Bi3AsS6 (space group Cmc2_1) was studied in r²SCAN and r²SCAN+rVV10, where its largest Pockels coefficient equals 21.4 pm/V, its largest n3r equals 926 pm/V and its largest n3r over the permittivity along the field equals 20.4 pm/V.
Within r²SCAN and r²SCAN+rVV10, Zn(NH3)CO3 (space group Pna2_1) is found to have a largest Pockels coefficient of 2.55 pm/V, a largest n3r of 9.35 pm/V and a largest n3r over the permittivity along the field of 1.88 pm/V.